Calculated properties

the Ti3SiC(001) surface in Pnma, orthorhombic (d_slab = 17.6 Å) was studied in HSE06, where its calculated band gap Eg equals 0.00 eV.
Within PBEsol, the FeRbS2(001) surface in C2/c, monoclinic (d_slab = 7.2 Å) is found to have a γ_surf of 0.56 J/m².
Within PBEsol, NbRbI4Cl2 in P-1, triclinic (remark: doubtful: the cell and its end members may not have kept one structure) is found to have a RbNbCl6–RbNbI6 mixing energy (R-3 endmembers as reference) of 3.295 meV per atom.
A C substitutional on O in α-cristobalite silica (C doping level: 6.25%) was studied in LDA, where its net μ_spin per cell equals 2 Bohr magnetons and its maximum site-projected spin moment equals 1.667 Bohr magnetons.
Fe7Co2 in P-3m1 was studied in PBEsol, where its lattice parameter a equals 3.965 Å, its length of lattice vector c equals 7.280 Å, its ρ_calc equals 8.524 g/cm³, its mean nearest-neighbour distance equals 2.418 Å and its closest atom–atom distance equals 2.415 Å.
Ge substituting for Al (next to 8 Al and 4 Cu) in CuAl4 in I4/mmm (25% Ge) was studied in rev-vdW-DF2, where its density of states within about 0.4 eV of the Fermi energy equals 0.389 states/eV per atom.
Within HSE06, the (010) surface of ZnTiN2 in Pna21 (13.0 Å film) is found to have a mean nearest-neighbour distance of 1.913 Å, a slab thickness between the outermost nuclei of 11.44 Å and a closest atom–atom distance of 1.762 Å.
Within BEEF-vdW, Sn3Hf5 in P6_3/mcm, hexagonal is found to have a density of states within about 0.4 eV of the Fermi energy of 0.647 states/eV per atom.
Within r2SCAN, a Rh substitutional on Co in CoTlB2O6 in R-3, rhombohedral (1 out of 4) is found to have a lattice parameter a of 4.720 Å, a length of lattice vector c of 15.14 Å, an average distance from the dopant site to its 6 nearest neighbors of 2.012 Å and a volumetric strain based on volume per atom of 1.962 %.
Within r2SCAN, ZrHfBa3O7 in Cmcm, orthorhombic is found to have a heat of formation of -3.57 eV per atom.
A neutral Ge monovacancy in Ir3Ge in I4/mcm, tetragonal (Ir-rich limit, 32-atom supercell) was studied in rMS-RPBEl (remark: doubtful: it includes the strain energy of another functional's geometry), where its energy of formation equals 3.12 eV.
Within r2SCAN, the Al4CrHf(001) surface in Pmma, orthorhombic (d_slab = 6.6 Å) (remark: doubtful) is found to have a spin polarisation of the electronic states near the Fermi level of -4.58 %.
ordered Cd0.75Zn0.25Te in I-42m, tetragonal was studied in PBEsol, where its average volume per atom equals 32.2 Å³/atom.
Within r2SCAN, PdRb2Br4Cl2 in I4/mmm, tetragonal is found to have a calculated widest DOS gap near the Fermi level EF of 0.639 eV and a calculated E_LUMO − E_HOMO of 0.639 eV.
In2BiSbTe6 in Pm, monoclinic was studied in HSE06+D3, where its calculated minimum vertical band gap equals 0.642 eV.
Within r2SCAN, a Sn substitutional on Mg in ordered SrMg0.5Zn0.5 in R3m, rhombohedral (1 out of 7) is found to have a density of states within about 0.4 eV of the Fermi energy of 0.836 states/eV per atom.
the Zr3SiN(100) surface in Cmcm, orthorhombic (d_slab = 6.9 Å) was studied in r2SCAN, where its density of states within about 0.2 eV of the Fermi energy equals 0.784 states/eV per atom.
GaMg4Ba5 in P4/mmm, tetragonal was studied in r2SCAN, where its lattice parameter a equals 4.248 Å, its length of lattice vector c equals 22.23 Å, its ρ_calc equals 3.533 g/cm³, its mean nearest-neighbour distance equals 3.708 Å and its closest atom–atom distance equals 3.562 Å.
Within LDA, an Ag substitutional on Mg in magnesium metasilicate post-perovskite (1 out of 12) is found to have a net μ_spin per cell of 1 Bohr magnetons and a maximum site-projected spin moment of 0.408 Bohr magnetons.
Within mBJ, α-silver gallium oxide is found to have a calculated band gap Eg of 1.71 eV. In the lab, it shows a band gap of 2.4 eV (α).
Within r2SCAN, an Ag substitutional on Au (site 4 of 4) in Al8Au4CaSi in P4mm, tetragonal (1 out of 8) (remark: doubtful) is found to have a density of states within about 0.4 eV of the Fermi energy of 0.254 states/eV per atom.
Within rev-vdW-DF2, the CuBaBSe3(100) surface in C2/m, monoclinic (d_slab = 10.3 Å) (remark: doubtful: the cells may differ in a second way, such as a distortion that only some of them made, so their differences needn't come from the stated change) is found to have an E_vac − E_VBM of 3.75 eV.
A Nb substitutional on Ti (site 3 of 3) in Al2Ti3HfC2 in P3m1, trigonal (1 out of 12) was studied in r2SCAN, where its energy of substitution equals 0.23 eV.
Within r2SCAN, Bi2AgCu3O6 in P2_1/c, monoclinic is found to have an average volume per atom of 13.8 Å³/atom.
the ordered Sr2.5Ca0.5Zn2(110) surface in P4/mmm, tetragonal (d_slab = 5.4 Å) was studied in HSE06, where its calculated band gap Eg equals 0.00 eV.
AuLa2Si2 in C2/m, monoclinic was studied in PBEsol, where its calculated band gap Eg equals 0.00 eV.
Neutral antisite P on the Al sublattice (site 2 of 3) in Al5InP6 in C222, orthorhombic (periodic cell with 24 atoms) was studied in r2SCAN (remark: doubtful), where its net μ_spin per cell equals 0.253 Bohr magnetons and its maximum site-projected spin moment equals 0.032 Bohr magnetons.
A P substitutional on S (site 1 of 3) in Ba2TeS4 in P2_1/m, monoclinic (1 out of 16) was studied in PBE0 (remark: doubtful), where its calculated widest DOS gap near the Fermi level EF equals 1.516 eV.
Within rev-vdW-DF2, the GaCoRuV(110) surface in P4mm, tetragonal (d_slab = 6.3 Å) is found to have a work function φ of 5.03 eV.
Within r2SCAN, the TaY4N5(110) surface in I4, tetragonal (d_slab = 10.5 Å) is found to have a mean nearest-neighbour distance of 2.210 Å, a slab thickness between the outermost nuclei of 9.400 Å and a closest atom–atom distance of 1.992 Å.
Within HSE12, the ordered In0.25Al0.75Sb(010) surface in Cm, monoclinic (d_slab = 4.4 Å) is found to have an E_vac − E_VBM of 5.60 eV.
An Ag substitutional on Si in CsCl-type ruthenium monosilicide in Pm-3m, cubic (1 out of 16) was studied in r²SCAN+rVV10, where its density of states within about 0.4 eV of the Fermi energy equals 0.208 states/eV per atom.